DFT results

PBE+SOC predicts that Ti2SiGe (space group C2/m) (+2.4% biaxial strain in the (001) plane) has a calculated bandgap of 0.00 eV. As measured, unstrained ZnS0.5Te0.5 (alloy) has a band gap of 2.36 eV. PBE0@PBE gives Zn2STe (space group P-4m2) (-1.5% biaxial strain in the (110) plane) a calculated bandgap of 2.46 eV. HSE06 predicts that Bi2GeS2Te2 (space group Imm2) has a calculated bandgap of 0.00 eV. HSE06 predicts that La2O6RuTi (space group P4/mmm) has a calculated bandgap of 0.00 eV.